1. clean (111) surface of aluminum, B atom (in B2H5; bonded to 3 H and B, and to Al of the surface) of the adsorbed product of the step B2H6 → H* + B2H5* (B2H6 dissociates at its B-H bond), adsorbate coverage of 0.91 per nm²: r²SCAN+rVV10 (remark: the product may have lower forms) shortest B-H bond distance 1.19 angstrom, longest B-H bond distance 1.32 angstrom, boron–boron bond length 1.76 angstrom, B–Al(surf) bond length 2.17 angstrom, height along the surface normal, measured from the adsorbate-free slab's topmost heavy atom 2.5 angstrom